1. gas-phase ion-pair formation e⁻ + TeCl(OtBu) → TeCl⁻ + OtBu⁺ (rearranged) + e⁻: r2SCAN-D4//ωB97X-D3(BJ) (remark: not checked against measurements) 0 K thermochemical threshold energy 5.87 eV
2. gas-phase dissociative electron attachment e⁻ + AsH(NEt2)2 → As(NEt2)2⁻ + H: PBE0-D3(BJ)//ωB97X-D3(BJ) (remark: not checked against measurements) 0 K thermochemical threshold energy 1.93 eV
3. gas-phase ion-pair formation e⁻ + AsMe2(OSiMe3) → AsMe(OSiMe3)⁺ + CH3⁻ + e⁻: PBE0-D3(BJ)//ωB97X-D3(BJ) (remark: not checked against measurements) 0 K thermochemical threshold energy 9.85 eV
4. gas-phase ion-pair formation e⁻ + Fe(C2Me2)(CO)4 → Fe(CO)4⁻ + MeC≡CMe⁺ + e⁻, C2Me2: 2-butyne: r2SCAN-D4//ωB97X-D3(BJ) (remark: not checked against measurements; the double hybrid and the other functionals disagree) 0 K thermochemical threshold energy 7.67 eV
5. electron-impact ion-pair formation WCl5(THF) → WCl4(THF)⁺ + Cl⁻ in the gas phase, thf: tetrahydrofuran: ωB97M-V//ωB97X-D3(BJ) (remark: not checked against measurements) 0 K thermochemical threshold energy 6.47 eV
6. the gas-phase ion-pair formation e⁻ + V(NCO)4 → V(NCO)3⁺ + NCO⁻ + e⁻: ωB97M-V//ωB97X-D3(BJ) (remark: not checked against measurements) 0 K thermochemical threshold energy 8.30 eV
7. gas-phase dissociative ionization e⁻ + Ru(CO)4(py) → Ru(CO)4⁺ + pyridine + 2 e⁻, py: pyridine: PBE0-D3(BJ)//ωB97X-D3(BJ) (remark: not checked against measurements) 0 K thermochemical threshold energy 8.53 eV
8. the gas-phase dissociative ionization e⁻ + Ti(CH2tBu)Cl3 → Ti(CH2tBu)Cl2⁺ (rearranged) + Cl + 2 e⁻: PBE0-D3(BJ)//ωB97X-D3(BJ) (remark: not checked against measurements) 0 K thermochemical threshold energy 11.12 eV
9. gas-phase ion-pair formation e⁻ + Te(NMe2)(OH) → Te(OH)⁻ + NMe2⁺ (rearranged) + e⁻: ωB97M-V//ωB97X-D3(BJ) (remark: not checked against measurements) 0 K thermochemical threshold energy 5.92 eV
10. gas-phase dissociative ionization e⁻ + Sc(NH2)(NEtMe)2 → Sc(NEtMe)2 + NH2⁺ + 2 e⁻: B2GP-PLYP-D3(BJ)//ωB97X-D3(BJ) (remark: not checked against measurements) 0 K thermochemical threshold energy 15.41 eV
11. gas-phase ionizing electron–MoF5(NiPr2) collision yielding MoF5 + NiPr2⁺ + 2e (fragment ion rearranged): r2SCAN-D4//ωB97X-D3(BJ) (remark: not checked against measurements) 0 K thermochemical threshold energy 6.92 eV
12. the gas-phase ion-pair formation e⁻ + Hf(allyl)(NMe2)3 → Hf(allyl)(NMe2)2⁺ + NMe2⁻ + e⁻: ωB97M-V//ωB97X-D3(BJ) (remark: not checked against measurements) 0 K thermochemical threshold energy 8.47 eV
13. gas-phase dissociative electron attachment e⁻ + BMe2(CH2SiMe3) → BMe(CH2SiMe3) + CH3⁻: PBE0-D3(BJ)//ωB97X-D3(BJ) (remark: not checked against measurements) 0 K thermochemical threshold energy 4.34 eV
14. gas-phase dissociative electron attachment e⁻ + Zr(NMe2)3(O2CH) → Zr(NMe2)3 + O2CH⁻: B2GP-PLYP-D3(BJ)//ωB97X-D3(BJ) (remark: not checked against measurements) 0 K thermochemical threshold energy 2.32 eV
15. the gas-phase dissociative ionization e⁻ + Pt(CO)2(thf) → Pt(CO)2⁺ + THF + 2 e⁻, thf: tetrahydrofuran: r2SCAN-D4//ωB97X-D3(BJ) (remark: not checked against measurements) 0 K thermochemical threshold energy 9.74 eV
16. the gas-phase dissociative ionization e⁻ + Co(CO)2(NO)(thf) → Co(CO)2(thf)⁺ + NO + 2 e⁻, thf: tetrahydrofuran: r2SCAN-D4//ωB97X-D3(BJ) (remark: not checked against measurements) 0 K thermochemical threshold energy 8.59 eV